First-principles data

Q: What does DFT (r2SCAN) give for ordered Cs₀.₅Rb₀.₅BrCl₂ (space group R3̄m) (remark: doubtful)?
A: The hole eff. mass (directional harmonic avg.) is 2.196 m0.

Q: What does DFT (PBEsol) give for Ag2CO3 (space group P21/m) (remark: doubtful)?
A: The hole eff. mass (directional harmonic avg.) is 1.064 m0.

Task: estimate the AM05 result for CsLuCl₂Br₂ (space group R3m) (at 2 GPa).
Answer: hole eff. mass (directional harmonic avg.) 1.458 m0

Q: What does LDA (VWN) give for In3Al2P5 (space group R3m)?
A: The hole eff. mass (directional harmonic avg.) is 0.213 m0.

Task: estimate the TASK result for NaAlSSe (space group R3m) (remark: doubtful).
Answer: hole eff. mass (directional harmonic avg.) 0.559 m0

Q: What does DFT (PBEsol) give for La₆BiSbS₆ (space group Cm)?
A: The hole eff. mass (directional harmonic avg.) is 0.397 m0.

Task: estimate the DFT (r2SCAN) result for ordered Sr₂CaSn₀.₅Ge₀.₅Se₄ (space group C2/m) (remark: doubtful).
Answer: hole eff. mass (directional harmonic avg.) 0.782 m0

Q: What does rev-vdW-DF2 give for montroydite (mercuric oxide) (+1.5% uniaxial strain along [100]) (remark: doubtful)?
A: The hole eff. mass (directional harmonic avg.) is 1.262 m0.

Task: estimate the DFT (PBEsol) result for Al₄GaNP₄ (space group Imm2) (-2% uniaxial strain along [001]).
Answer: hole eff. mass (directional harmonic avg.) 0.455 m0, E(ε) − E(0) 1.855 meV/atom and axial stress under uniaxial loading (tensile positive) -1.572 GPa

Task: estimate the hybrid DFT (HSE06) result for Rb₂ScSbS₄ (space group P2/m) (remark: doubtful).
Answer: hole eff. mass (directional harmonic avg.) 0.416 m0

Q: What does r2SCAN+D4 give for fluorosilane (space group P2₁/c) (remark: doubtful)?
A: The hole eff. mass (directional harmonic avg.) is 2.431 m0.

Task: estimate the r2SCAN+SOC result for Ba₂MnB₂O₆ (space group C2/m) (spins ferromagnetic) (remark: doubtful).
Answer: hole eff. mass (directional harmonic avg.) 1.899 m0

Task: estimate the DFT (PBEsol) result for Ga₂Al₅P₄As₃ (space group R3m).
Answer: hole eff. mass (directional harmonic avg.) 0.230 m0

Task: estimate the DFT (r2SCAN) result for Cs₂CuBrCl₆ (space group I4/mmm) (+1.5% shear strain between [001] and [100]) (remark: doubtful).
Answer: hole eff. mass (directional harmonic avg.) 0.688 m0

Task: estimate the mBJ result for ordered Sc₀.₄Ga₀.₂Al₀.₄N (space group I4̄m2) (remark: doubtful).
Answer: hole eff. mass (directional harmonic avg.) 1.101 m0

Task: estimate the DFT (PBEsol) result for Ag₂InCl₅ (space group Cmcm).
Answer: hole eff. mass (directional harmonic avg.) 1.266 m0

Q: What does DFT (PBEsol) give for ordered In₀.₆Al₀.₄P₀.₆As₀.₄ (space group R3m) (at 1 GPa)?
A: The hole eff. mass (directional harmonic avg.) is 0.176 m0.

Q: What does r2SCAN-L give for BaNiF6 (space group R-3m) (+4.5% biaxial strain in the (0001) plane, other dimensions held)?
A: The hole eff. mass (directional harmonic avg.) is 5.904 m0, the E(ε) − E(0) is 15.17 meV/atom and the ⟨σ_∥⟩ (tension positive) is 4.142 GPa.

Task: estimate the DFT (r2SCAN) result for YSc₂Al₂N₅ (space group I4/mmm).
Answer: hole eff. mass (directional harmonic avg.) 0.357 m0

Q: What does r2SCAN+rVV10 give for C4H6Cl10Si4 (space group P-1) (at 4 GPa)?
A: The hole eff. mass (directional harmonic avg.) is 1.680 m0.

Task: estimate the optB88-vdW result for C₈H₆Te₂ (space group P2₁/c) (remark: doubtful).
Answer: hole eff. mass (directional harmonic avg.) 1.350 m0

Task: estimate the DFT (r2SCAN) result for tantalum pentoxide (space group Pbam) (+2% uniaxial strain along [100], other dimensions held) (remark: doubtful).
Answer: hole eff. mass (directional harmonic avg.) 4.771 m0

Task: estimate the DFT (LDA) result for ordered Mg₀.₂₅Zn₀.₇₅S₀.₇₅Te₀.₂₅ (space group P3m1) (+6.75% shear strain between [0001] and [1-100]).
Answer: hole eff. mass (directional harmonic avg.) 0.290 m0

Task: estimate the DFT (r2SCAN) result for SrZrTeO₆ (space group P312).
Answer: hole eff. mass (directional harmonic avg.) 5.276 m0 and median photon energy of the optical transitions 9.662 eV